Simulation summary

| Formula | Method | d_min(Ru–Si), adsorbate Ru to surface Si [Å] | Nearest-neighbor distance from adsorbate Ru to surface Ru [Å] | d_min(C–Ru), adsorbate C to surface Ru [Å] | Longest Ru-C bond length in the adsorbate [Å] | Longest C–C bond in the adsorbed species [Å] |
|---|---|---|---|---|---|---|
| Ru(CH2C(CH)CH2) adsorbed on Ru/Si-terminated CsCl-type RuSi(110) | rev-vdW-DF2 | 2.25 | 2.73 | 2.05 | 2.18 | 1.49 |